DFT results

NaW2O6 (Immm)
functional: r2SCAN+U
ρ: 7.28 g/cm^3
formation energy with respect to competing phases: -2 meV/atom
Fermi-level density of states: 0.16 per eV per atom

Gd6PdGa2 (Immm)
functional: r2SCAN meta-GGA
ρ: 8.07 g/cm^3
formation energy with respect to competing phases: 46 meV/atom
cohesion energy: 4.25 eV/atom
Fermi-level density of states: 0.61 per eV per atom

RbCrF4 (P4/mbm)
functional: r2SCAN meta-GGA
volume: 14.9 A^3/atom

CaSO4 (P6222)
functional: r2SCAN meta-GGA
formation enthalpy: -2.38 eV/atom
lab value: formation enthalpy -339.58 kcal/mol (β, soluble)

MnTcO3 (Pnma)
functional: r2SCAN+U
ρ: 6.21 g/cm^3

Fe11O16 (P1)
functional: r2SCAN+U
volume: 11.2 A^3/atom

NaLiMnTe2 (P3m1)
functional: r2SCAN meta-GGA
site magnetic moment (max.): 4.36 μ_B
magnetisation μ_0M: 0.00 T
ferromagnetic stabilization energy relative to the lowest competing magnetic order: -51 meV per magnetic atom

Li2Mn3F12 (P-1)
functional: r2SCAN+U
formation enthalpy: -2.79 eV/atom

CaAlSn (P6_3/mmc)
functional: r2SCAN meta-GGA
volume: 25.9 A^3/atom

K3Fe5O10 (Cm)
functional: r2SCAN meta-GGA
ρ: 3.91 g/cm^3
cohesion energy: 4.65 eV/atom

Ba2Au2Te2S (R-3m)
functional: DFT (PBE)
ρ: 6.78 g/cm^3
cohesion energy: 3.65 eV/atom
Fermi-level density of states: 0.03 per eV per atom

Ca2La2Sb2O (I4/mmm)
functional: r2SCAN+rVV10
volume: 28.4 A^3/atom

CaThSi2Se6 (R3)
functional: rev-vdW-DF2
ρ: 4.77 g/cm^3
formation energy with respect to competing phases: 81 meV/atom

NaAgSe (P4/nmm)
functional: r2SCAN meta-GGA
formation enthalpy: -0.75 eV/atom

ThGaSi (I41md), no spin
functional: r2SCAN meta-GGA
ρ: 8.53 g/cm^3
cohesion energy: 5.13 eV/atom
Fermi-level density of states: 0.67 per eV per atom

MnPdH2 (P4/mmm)
functional: r2SCAN meta-GGA
volume: 8.6 A^3/atom

Mn2MoO5 (I4_1/amd), transition: Néel
functional: r2SCAN+U fit to orders
Weiss constant from a fit to ordered spin states: -195 K
width of the magnon spectrum from mapping the energies of magnetic orders onto a spin model: 14 meV
spin-wave velocity (total-energy mapping): 6.9 km s⁻¹

CuCd2O3 (Immm)
functional: r2SCAN meta-GGA
site magnetic moment (max.): 0.50 μ_B
magnetisation μ_0M: 0.00 T
magnitude of the spin polarisation of the Fermi-level density of states: 0.0 %
ferromagnetic stabilization energy relative to the lowest competing magnetic order: -87.5 meV per magnetic atom

lanthanum metaborate (P2_1)
functional: HSE06 hybrid DFT
computed E_g^dir: 7.20 eV

NaCuMn2O6 (P6_3/mcm)
functional: r2SCAN+rVV10
computed E_g^dir: 1.67 eV

Ra2NiN2 (I4/mmm)
functional: r2SCAN meta-GGA
formation enthalpy: -0.46 eV/atom

Li7Pd (P-6m2)
functional: r2SCAN meta-GGA
net magnetic moment μ: 0.00 μ_B/atom

Y2Co15Ga2 (R-3m)
functional: r2SCAN meta-GGA
ρ: 8.15 g/cm^3
formation energy with respect to competing phases: 71 meV/atom
cohesion energy: 4.55 eV/atom
Fermi-level density of states: 0.66 per eV per atom

BaIr3Sn4 (P4/mmm)
functional: r2SCAN meta-GGA
volume: 22.6 A^3/atom

CdPbPo2 (P-42_1m)
functional: r2SCAN+rVV10
volume: 35.2 A^3/atom

InWO3F3 (R3)
functional: r2SCAN+rVV10
computed band gap E_g: 4.42 eV

α-NaFeO2-type KBiSe2
functional: r2SCAN+rVV10
ρ: 5.63 g/cm^3
formation energy with respect to competing phases: -66 meV/atom
cohesion energy: 3.15 eV/atom

TlYS2 (R-3m)
functional: HSEsol
net magnetic moment μ: 0.00 μ_B/atom

LiCdAlF6 (P312)
functional: r2SCAN+rVV10
ρ: 3.87 g/cm^3
cohesion energy: 4.49 eV/atom

CeTe (Pm-3m)
functional: DFT (PBE)
net magnetic moment μ: 0.90 μ_B/atom

K4Mn3F12 (Cmmm)
functional: r2SCAN+U
ρ: 3.23 g/cm^3
formation energy with respect to competing phases: -11 meV/atom

lithium gallium oxide (I-42d)
functional: r2SCAN meta-GGA
formation enthalpy: -2.20 eV/atom